{"compound": "PdIn", "space_group": "Pm-3m", "observed": "band gap = 0 eV (B2, a metal, no gap)", "method": "optB88-vdW", "calculated band gap [eV]": 0.0}